First-principles data

* amorphous ternary oxide containing indium and gallium in a mole ratio of 2 to 1, In atom (with a share of the trapped electrons; neighbours O at 2.10, 2.21, 2.24, 2.29 and 2.37 Å; nearest metal Ga at 3.10 Å; 2.06 Å from the defect) at an O vacancy (charge 0; the missing O was bonded to 2 In and 1 Ga; nearest metals In at 1.9 Å, In at 2.1 Å, Ga at 2.2 Å, In at 3.6 Å and In at 3.6 Å): LAK ΔSCF on r2SCAN geometries (remark: not checked against measurements; a learned potential made the glass; it may ionize in a larger cell) core-electron binding energy shift ΔCEBE of In 3d from the In mean in the defect-free film -0.21 eV
* gaseous TeEt2, name: diethyltellurium: G0W0@ωB97X-D3(BJ)//ωB97X-D3(BJ) (remark: not checked against measurements) electron binding energy of occupied level 2, numbered downward from the highest with degenerate levels taken together 9.9 eV, electron binding energy of occupied level 3, numbered downward from the highest with degenerate levels taken together 10.7 eV, electron binding energy of occupied level 4, numbered downward from the highest with degenerate levels taken together 12.9 eV, electron binding energy of occupied level 5, numbered downward from the highest with degenerate levels taken together 13.4 eV, electron binding energy of occupied level 6, numbered downward from the highest with degenerate levels taken together 14.5 eV, electron binding energy of occupied level 7, numbered downward from the highest with degenerate levels taken together 15.4 eV